First-principles data

Task: estimate the rev-vdW-DF2 result for Si₂H₆ adsorbed on O-precovered Ru(0001) with 11.8 O atoms per nm² (1.02 nm² cell) (remark: it may split as it lands).
Answer: minimum bond length from adsorbed-species hydrogen to surface ruthenium 1.77 angstrom, longest intra-adsorbate Si-H bond length 1.58 angstrom and Si–Si bond distance in the adsorbate 2.35 angstrom

Q: What does r²SCAN+rVV10 give for SiH3(NEt2) adsorbed on bare RuAl(110) (coverage 1.00 per nm², intact) (remark: at best metastable, as a reacted form is lower in r2SCAN+rVV10)?
A: The min. d(H–Ru), adsorbate H to surface Ru is 1.95 angstrom, the maximum change in C–H bond length upon adsorption is 0.068 angstrom, the maximum change in C–N bond length upon adsorption is -0.032 angstrom and the maximum change in Si–N bond length upon adsorption is 0.028 angstrom.